Computed values

[GGA-PBEsol] Zr4N, (110) film, ca. 11 Å thick, outermost zirconium exchanged for hafnium: mean nearest-neighbour distance = 2.188 Å, thickness t measured between outermost atomic centres = 9.526 Å, distance from a substituted site to the nearest host atom in the film = 2.059 Å
[r²SCAN] tetragonal Ti2Nb [I4/mmm, No. 139], (001)-oriented surface, d_slab = 8.7 Å: mean nearest-neighbour distance = 2.796 Å, distance between the top and bottom atomic planes of the slab = 7.109 Å, minimum interatomic distance = 2.788 Å
[r²SCAN] orthorhombic Pb2SSe [Pmn21, No. 31], (100)-oriented surface, d_slab = 8.6 Å: mean nearest-neighbour distance = 2.798 Å, distance between the top and bottom atomic planes of the slab = 6.507 Å, minimum interatomic distance = 2.751 Å
[r²SCAN] hexagonal WB4 [P63/mmc, No. 194], (10-10)-oriented surface, d_slab = 5.1 Å: mean nearest-neighbour distance = 1.791 Å, distance between the top and bottom atomic planes of the slab = 3.359 Å, minimum interatomic distance = 1.665 Å
[r²SCAN] orthorhombic CoGe [Pnma, No. 62], (001)-oriented surface, d_slab = 12.1 Å: mean nearest-neighbour distance = 2.314 Å, distance between the top and bottom atomic planes of the slab = 11.02 Å, minimum interatomic distance = 2.292 Å
[HSE] cubic Fr2NaFeCl6 [Fm-3m, No. 225], (110)-oriented surface, d_slab = 11.0 Å: mean nearest-neighbour distance = 2.674 Å, distance between the top and bottom atomic planes of the slab = 10.74 Å, minimum interatomic distance = 2.273 Å
[GGA-PBEsol] Al5Se8, (001) film, about 10 Å thick, with S for the outermost Se: mean nearest-neighbour distance = 2.422 Å, thickness t measured between outermost atomic centres = 7.894 Å, distance from a substituted site to the nearest host atom in the film = 2.364 Å
[r²SCAN] PtPd3 [P-6m2], (11-20) surface, 8.2 Å film: mean nearest-neighbour distance = 2.662 Å, distance between the top and bottom atomic planes of the slab = 6.798 Å, minimum interatomic distance = 2.593 Å
[GGA-PBEsol] tetragonal YFeB [P4/nmm, No. 129], (101)-oriented surface, d_slab = 12.7 Å: mean nearest-neighbour distance = 2.236 Å, distance between the top and bottom atomic planes of the slab = 11.49 Å, minimum interatomic distance = 1.917 Å
[HSE06+D3] monoclinic SnTeS4 [P2/m, No. 10], sheet, 2 ML: mean nearest-neighbour distance = 2.580 Å, thickness t measured between outermost atomic centres = 9.121 Å, average interlayer distance d = 6.116 Å
[r²SCAN] orthorhombic VCr [Imma, No. 74], (010)-oriented surface, d_slab = 8.1 Å: mean nearest-neighbour distance = 2.384 Å, distance between the top and bottom atomic planes of the slab = 5.935 Å, minimum interatomic distance = 2.349 Å
[r²SCAN] monoclinic K2IrCl2Br4 [C2/m, No. 12], (001)-oriented surface, d_slab = 11.7 Å: mean nearest-neighbour distance = 2.598 Å, distance between the top and bottom atomic planes of the slab = 8.825 Å, minimum interatomic distance = 2.318 Å
[r²SCAN] tetragonal Sr2MgAu [P4/mmm, No. 123], (110)-oriented surface, d_slab = 10.8 Å: mean nearest-neighbour distance = 3.246 Å, distance between the top and bottom atomic planes of the slab = 8.381 Å, minimum interatomic distance = 3.117 Å
[r²SCAN] orthorhombic WPd3 [Pmmn, No. 59], (100)-oriented surface, d_slab = 6.8 Å: mean nearest-neighbour distance = 2.661 Å, distance between the top and bottom atomic planes of the slab = 4.558 Å, minimum interatomic distance = 2.580 Å
[r²SCAN] monoclinic CuMnBiSe3 [P21/m, No. 11], (010)-oriented surface, d_slab = 5.9 Å (remark: not the ground state): mean nearest-neighbour distance = 2.469 Å, distance between the top and bottom atomic planes of the slab = 4.899 Å, minimum interatomic distance = 2.339 Å
[r²SCAN] monoclinic La2PtSn2 [C2/m, No. 12], (010)-oriented surface, d_slab = 4.6 Å: mean nearest-neighbour distance = 2.817 Å, distance between the top and bottom atomic planes of the slab = 3.482 Å, minimum interatomic distance = 2.748 Å
[GGA-PBEsol] cubic MoCoSi [F-43m, No. 216], (110)-oriented surface, d_slab = 3.9 Å: mean nearest-neighbour distance = 2.248 Å, distance between the top and bottom atomic planes of the slab = 2.016 Å, minimum interatomic distance = 2.209 Å
[r2SCAN+D3(BJ)] HfSe5 [Cmcm], sheet, 1 layer: mean nearest-neighbour distance = 2.540 Å, thickness t measured between outermost atomic centres = 5.179 Å, lattice constant a = 3.684 Å, b-axis length = 12.32 Å
[r²SCAN] cubic TiCu2Ga [Fm-3m, No. 225], (110)-oriented surface, d_slab = 4.2 Å: mean nearest-neighbour distance = 2.549 Å, distance between the top and bottom atomic planes of the slab = 2.611 Å, minimum interatomic distance = 2.505 Å
[r²SCAN] orthorhombic Cu2CdSiS2Te2 [Fmm2, No. 42], (110)-oriented surface, d_slab = 5.8 Å: mean nearest-neighbour distance = 2.311 Å, distance between the top and bottom atomic planes of the slab = 6.487 Å, minimum interatomic distance = 2.069 Å
[GGA-PBEsol] Fe4Co3Pd [I41/amd], (110) surface, 8.1 Å film: mean nearest-neighbour distance = 2.391 Å, distance between the top and bottom atomic planes of the slab = 6.346 Å, minimum interatomic distance = 2.326 Å
[r²SCAN] tetragonal CoNiCu3 [I4mm, No. 107], (110)-oriented surface, d_slab = 7.0 Å: mean nearest-neighbour distance = 2.439 Å, distance between the top and bottom atomic planes of the slab = 5.289 Å, minimum interatomic distance = 2.378 Å
[GGA-PBEsol] trigonal BaPdSbO6 [P312, No. 149], (11-20)-oriented surface, d_slab = 10.5 Å: mean nearest-neighbour distance = 2.003 Å, distance between the top and bottom atomic planes of the slab = 9.865 Å, minimum interatomic distance = 1.806 Å
[GGA-PBEsol] orthorhombic TbNiAl2 [Cmcm, No. 63], (001)-oriented surface, d_slab = 10.3 Å: mean nearest-neighbour distance = 2.518 Å, distance between the top and bottom atomic planes of the slab = 9.301 Å, minimum interatomic distance = 2.413 Å